r²SCAN predicts that Bi3O3S in R-3 has an ω_p,min over all directions of 1.56 eV, an intraband plasma frequency maximised over crystal directions of 1.84 eV, a Drude plasma frequency for E ∥ a of 1.84 eV, a ħω_p,b of 1.84 eV, a plasma frequency ω_p along c of 1.56 eV and a square root of the Fermi-surface average of v_F² of 3.03 10⁵ m/s.

r²SCAN predicts that Hf4InC2 in Cmcm, orthorhombic has an ω_p,min over all directions of 2.88 eV, an intraband plasma frequency maximised over crystal directions of 4.69 eV, a Drude plasma frequency for E ∥ a of 4.69 eV, a ħω_p,b of 2.88 eV, a plasma frequency ω_p along c of 2.96 eV and a square root of the Fermi-surface average of v_F² of 4.53 10⁵ m/s.

r²SCAN predicts that Ca5Hg3 in I4/mcm has an ω_p,min over all directions of 2.70 eV, an intraband plasma frequency maximised over crystal directions of 3.09 eV, a Drude plasma frequency for E ∥ a of 2.70 eV, a ħω_p,b of 2.70 eV, a plasma frequency ω_p along c of 3.09 eV and a square root of the Fermi-surface average of v_F² of 3.50 10⁵ m/s.

r²SCAN predicts that CaSc3AsSe3 in Pm-3m has an ω_p,min over all directions of 4.17 eV, an intraband plasma frequency maximised over crystal directions of 4.17 eV, a Drude plasma frequency for E ∥ a of 4.17 eV, a ħω_p,b of 4.17 eV, a plasma frequency ω_p along c of 4.17 eV and a square root of the Fermi-surface average of v_F² of 5.85 10⁵ m/s.

r²SCAN predicts that PrPd2Au4 in I4/mmm, tetragonal has an ω_p,min over all directions of 3.43 eV, an intraband plasma frequency maximised over crystal directions of 4.90 eV, a Drude plasma frequency for E ∥ a of 4.90 eV, a ħω_p,b of 4.90 eV, a plasma frequency ω_p along c of 3.43 eV and a square root of the Fermi-surface average of v_F² of 6.23 10⁵ m/s.

r²SCAN gives LaMg2Bi2 in P-3m1, trigonal an ω_p,min over all directions of 1.13 eV, an intraband plasma frequency maximised over crystal directions of 3.82 eV, a Drude plasma frequency for E ∥ a of 3.82 eV, a ħω_p,b of 3.82 eV, a plasma frequency ω_p along c of 1.13 eV and a square root of the Fermi-surface average of v_F² of 4.81 10⁵ m/s.

PBEsol predicts that CeRu2Si2 in I4/mmm, tetragonal has an ω_p,min over all directions of 1.89 eV, an intraband plasma frequency maximised over crystal directions of 2.43 eV, a square root of the Fermi-surface average of v_F² of 1.64 10⁵ m/s, a ρ_0λ of 20.8 10⁻¹⁶ Ω m², a resistivity times electron mean free path along the axis where the product is smallest of 16.2 10⁻¹⁶ Ω m² and a ρλ figure of merit along the least favorable axis of 24.3 10⁻¹⁶ Ω m².

r²SCAN predicts that Mn2Pd4AlSn in R-3m, rhombohedral has an ω_p,min over all directions of 5.45 eV, an intraband plasma frequency maximised over crystal directions of 5.97 eV, a Drude plasma frequency for E ∥ a of 5.97 eV, a ħω_p,b of 5.97 eV, a plasma frequency ω_p along c of 5.45 eV and a square root of the Fermi-surface average of v_F² of 7.69 10⁵ m/s.

r²SCAN+rVV10 predicts that HgBi2 in P-3m1, trigonal has an ω_p,min over all directions of 4.44 eV, an intraband plasma frequency maximised over crystal directions of 5.19 eV, a Drude plasma frequency for E ∥ a of 4.44 eV, a ħω_p,b of 4.44 eV, a plasma frequency ω_p along c of 5.19 eV and a square root of the Fermi-surface average of v_F² of 9.97 10⁵ m/s.

r²SCAN+rVV10 predicts that Ba7Bi3O2 in I4/mmm, tetragonal has an ω_p,min over all directions of 1.14 eV, an intraband plasma frequency maximised over crystal directions of 2.03 eV, a Drude plasma frequency for E ∥ a of 2.03 eV, a ħω_p,b of 2.03 eV, a plasma frequency ω_p along c of 1.14 eV and a square root of the Fermi-surface average of v_F² of 3.26 10⁵ m/s.

r²SCAN+rVV10 predicts that Y2CuGe4 in Amm2, orthorhombic has an ω_p,min over all directions of 2.41 eV, an intraband plasma frequency maximised over crystal directions of 4.81 eV, a Drude plasma frequency for E ∥ a of 4.81 eV, a ħω_p,b of 4.52 eV, a plasma frequency ω_p along c of 2.41 eV and a square root of the Fermi-surface average of v_F² of 6.71 10⁵ m/s.

r²SCAN predicts that MgNi2Sn in Fm-3m has an ω_p,min over all directions of 6.54 eV, an intraband plasma frequency maximised over crystal directions of 6.54 eV, a Drude plasma frequency for E ∥ a of 6.54 eV, a ħω_p,b of 6.54 eV, a plasma frequency ω_p along c of 6.54 eV and a square root of the Fermi-surface average of v_F² of 7.03 10⁵ m/s.

r²SCAN gives V6Mo5Fe in Immm, orthorhombic an ω_p,min over all directions of 5.38 eV, an intraband plasma frequency maximised over crystal directions of 6.40 eV, a Drude plasma frequency for E ∥ a of 5.38 eV, a ħω_p,b of 6.40 eV, a plasma frequency ω_p along c of 5.67 eV and a square root of the Fermi-surface average of v_F² of 5.46 10⁵ m/s.

r²SCAN gives Pd8Te in I4/mmm, tetragonal an ω_p,min over all directions of 4.15 eV, an intraband plasma frequency maximised over crystal directions of 4.60 eV, a Drude plasma frequency for E ∥ a of 4.15 eV, a ħω_p,b of 4.15 eV, a plasma frequency ω_p along c of 4.60 eV and a square root of the Fermi-surface average of v_F² of 3.30 10⁵ m/s.

r²SCAN gives Sr3Ge2N2 in P21/m, monoclinic an ω_p,min over all directions of 0.49 eV, an intraband plasma frequency maximised over crystal directions of 3.89 eV, a Drude plasma frequency for E ∥ a of 0.52 eV, a ħω_p,b of 3.89 eV, a plasma frequency ω_p along c of 0.61 eV and a square root of the Fermi-surface average of v_F² of 5.43 10⁵ m/s.

r²SCAN gives Cu5Sn2 in Cmcm an ω_p,min over all directions of 6.70 eV, an intraband plasma frequency maximised over crystal directions of 7.87 eV, a Drude plasma frequency for E ∥ a of 7.80 eV, a ħω_p,b of 6.70 eV, a plasma frequency ω_p along c of 7.87 eV and a square root of the Fermi-surface average of v_F² of 9.98 10⁵ m/s.